DFT results

We ran r2SCAN+rVV10 on Hf<sub>5</sub>MoCo<sub>4</sub> (P4/mmm, No. 123) (+1.5% shear strain between [100] and [001]) and found that its density of states within about 0.2 eV of the Fermi level is 0.572 states/eV per atom, its spin polarisation near the Fermi level is 31.41 % and its largest spin moment on one atom is 1.412 μB.